Within r2SCAN+U, Sr2AlWO6 in I4/mmm is found to have a largest spin magnetic moment in an atom-centered sphere of 0.41 μB.
Na3As in P63/mmc was studied in r²SCAN, where its pressure coefficient of the band gap dE_g/dP equals 109 meV/GPa, its calculated band gap volume deformation potential equals -2.71 eV, its calculated volume deformation potential of the minimum direct band gap equals -2.71 eV and its bulk modulus B equals 24.8 GPa. Measurements on Na3As (P63/mmc) find a bulk modulus of 24.5 GPa (α).
C22H19CuN3O5S in P1 was studied in r2SCAN+rVV10, where its Bader volume averaged over N sites equals 12.9 Å³, its Bader volume averaged over H sites equals 6.1 Å³, its Bader volume averaged over Cu sites equals 11.5 Å³, its Bader volume averaged over C sites equals 10.0 Å³, its Bader volume averaged over O sites equals 17.1 Å³ and its Bader volume averaged over S sites equals 5.3 Å³.
CuMg2GaS4 in I-42m was studied in r²SCAN, where its K0 equals 70 GPa.
CuNiF4 in Pc was studied in r2SCAN+U, where its 3d orbital population per Cu atom (occupied states) equals 9.1, its barycentre of the filled part of the Cu 3d band referenced to the valence band edge Ev equals -2.93 eV, its 3d orbital population per Ni atom (occupied states) equals 8.1, its barycentre of the filled part of the Ni 3d band referenced to the valence band edge Ev equals -1.80 eV, its 2p orbital population per F atom (occupied states) equals 5.7 and its barycentre of the filled part of the F 2p band referenced to the valence band edge Ev equals -3.34 eV.
Pd12Cu6In in R-3 was studied in r²SCAN, where its plasma frequency equals 3.46 eV, its √⟨v_F²⟩ equals 3.10 ×10⁵ m/s, its product of resistivity and mean free path equals 18.1 ×10⁻¹⁶ Ω m², its lowest plasma frequency ωp equals 3.00 eV, its ħω_p (max) equals 4.22 eV and its ρλ along the most favorable axis equals 12.8 ×10⁻¹⁶ Ω m².
C12H18N8O6 in P-1 was studied in r2SCAN+rVV10 shifted to the HSE06 gap, where its static index of refraction (electronic only) equals 1.74, its high-frequency dielectric constant equals 3.02, its index of refraction n for 589 nm light equals 1.78, its optical birefringence (λ → ∞) equals 0.406, its birefringence at 589 nm equals 0.449 and its Abbe number (νd) equals 24.
ordered Y3CTe1.5S0.5 in C2/m was studied in r²SCAN, where its electric field gradient Vzz at C equals 0.06 ×10²¹ V/m², its EFG asymmetry (C) equals 0.85, its electric field gradient Vzz at S equals -0.53 ×10²¹ V/m², its EFG asymmetry (S) equals 0.11, its magnitude of the S quadrupole coupling constant equals 0.886 MHz and its highest nuclear quadrupole resonance frequency of sulfur equals 0.444 MHz.